Simulation summary

compound	system	theory	remark	Gibbs free energy change for the reaction at 25 °C [kJ mol⁻¹]
the aqueous reaction H3PO4 + Zn(OH)(OGa(OH)2(H2O))(H2O)2 → Zn(OH)(OP(O)(OH)2)(H2O)2 + Ga(OH)3(H2O)	undissociated molecules at 1 mol/L in pure water, no explicit solvent	LC-ωPBE-D3(BJ)/SMD//B3LYP-D4	checked against only a few measurements	-9.7